the calcium ruthenium oxide Ca2Ru3O8 (space group C2/m) was studied in r2SCAN, where its specific heat capacity at constant volume cV (T = 298 K) equals 0.485 J/(g K).

Within r2SCAN+rVV10, AuPS4 (space group P-1) is found to have an axial strain εa (%) at a volume strain of 1% of 0.30, a relative change in lattice constant b (%) for a volume expansion of 1% of 0.30 and a Δc/c0 in percent at a ΔV/V0 of 1% of 0.52.